First-principles data

Cl replacing O neighboring F replacing O in alpha-Al₂O₃ (space group R-3c) (charge -1, spin 1/2, about C1 symmetry, nucleus: O with 3 Al at 1.76 to 1.85 Å, 2.6 Å from the atom with the most spin) was studied in DD-PBE0 on HSE06 geometries (remark: this charge is never the stable one), where its ¹⁷O A_iso equals -61.2 MHz, its A_dip(¹⁷O) (A∥ = A_iso + 2A_dip) equals -6.55 MHz, its ¹⁷O quadrupole coupling constant equals 3.48 MHz and its Voronoi atomic spin population ρ equals 0.048 electrons.

Within DD-PBE0 on HSE06 geometries, Ni replacing Zr in monoclinic ZrO₂ (space group P2₁/c) (charge +2, spin 1, about C1 symmetry, nucleus: O with 1 Ni at 1.86 Å and 2 Zr at 2.11 to 2.17 Å, 2.59 Å from the atom with the most spin) (remark: a lower, rearranged state exists) is found to have a ¹⁷O A_iso of -2.99 MHz, an A_dip(¹⁷O) (A∥ = A_iso + 2A_dip) of -3.42 MHz, a ¹⁷O quadrupole coupling constant of -7.99 MHz and a Voronoi atomic spin population ρ of 0.030 electrons.

La replacing Hf neighboring N replacing O in baddeleyite-type HfO₂ (charge -1, spin 1/2, on the O site with 4 Hf at a mean 2.20 Å, about C1 symmetry, nucleus: O with 2 Hf at 1.97 to 2.05 Å and 1 La at 2.23 Å, 4.45 Å from the atom with the most spin) was studied in DFT-HSE06 (remark: this charge is never the stable one), where its ¹⁷O A_iso equals -8.28 MHz, its A_dip(¹⁷O) (A∥ = A_iso + 2A_dip) equals -2.95 MHz, its ¹⁷O quadrupole coupling constant equals 1.52 MHz, its quadrupolar asymmetry parameter ηQ equals 0.42, its Voronoi atomic spin population ρ equals 0.017 electrons and its local s-channel spin population (PAW-sphere projection) equals 0.001 electrons.

F replacing O neighboring the O vacancy in cubic Y₂O₃ (space group Ia-3) (charge 0, spin 1/2, about C1 symmetry, nucleus: O with 4 Y at 2.22 to 2.32 Å, 4.41 Å from the atom with the most spin) was studied in PBEsol on HSE06 geometries, where its ¹⁷O A_iso equals -7.19 MHz, its A_dip(¹⁷O) (A∥ = A_iso + 2A_dip) equals -1.49 MHz, its ¹⁷O quadrupole coupling constant equals -0.71 MHz and its Voronoi atomic spin population ρ equals 0.028 electrons.

Within DFT-HSE06, Al replacing Ge neighboring Al replacing Ge in argutite (GeO₂) (charge 0, spin 1, about Cs symmetry, nucleus: O with 2 Ge at 1.88 Å and 1 Al at 1.89 Å, 2.65 Å from the atom with the most spin, mean of 2 alike) is found to have a ¹⁷O A_iso of -4.12 MHz, an A_dip(¹⁷O) (A∥ = A_iso + 2A_dip) of -3.37 MHz, a ¹⁷O quadrupole coupling constant of 6.69 MHz, a quadrupolar asymmetry parameter ηQ of 0.28, a Voronoi atomic spin population ρ of 0.048 electrons and a local s-channel spin population (PAW-sphere projection) of 0.001 electrons.

F replacing O neighboring Ga replacing Hf in hafnium zirconium oxide HfZrO₄ (space group Pc) (polar orthorhombic phase, Hf and Zr in alternate (001) planes, charge +1, spin 1/2, on the O site with 2 Hf and 1 Zr at a mean 2.11 Å, about C1 symmetry, nucleus: O with 1 Ga at 2.02 Å, 1 Zr at 2.37 Å and 1 Hf at 2.40 Å, with the most spin) was studied in DD-PBE0 on HSE06 geometries (remark: a lower, rearranged state exists), where its ¹⁷O A_iso equals -49.5 MHz, its A_dip(¹⁷O) (A∥ = A_iso + 2A_dip) equals -128 MHz, its ¹⁷O quadrupole coupling constant equals -13.5 MHz and its Voronoi atomic spin population ρ equals 0.860 electrons.

Within r2SCAN on HSE06 geometries, vanadium replacing Mg in magnesium oxide MgO (charge +1, spin 1, about D4h symmetry, nucleus: O with 1 V at 2.02 Å and 5 Mg at 2.13 to 2.21 Å, 2.02 Å from the atom with the most spin, mean of 4 alike) (remark: in a test radical the isotropic part was over 25% off the all-electron value) is found to have a ¹⁷O A_iso of 0.04 MHz and an A_dip(¹⁷O) (A∥ = A_iso + 2A_dip) of -2.47 MHz.

Within PBEsol on HSE06 geometries, Li replacing Zn neighboring S replacing O in zinc oxide ZnO (charge 0, spin 1/2, about Cs symmetry, nucleus: O with 1 Li at 1.87 Å and 3 Zn at 1.94 to 1.95 Å, 3.19 Å from the atom with the most spin, mean of 2 alike) (remark: this charge is never the stable one) is found to have a ¹⁷O A_iso of -5.30 MHz, an A_dip(¹⁷O) (A∥ = A_iso + 2A_dip) of -8.12 MHz, a ¹⁷O quadrupole coupling constant of 2.93 MHz and a Voronoi atomic spin population ρ of 0.051 electrons.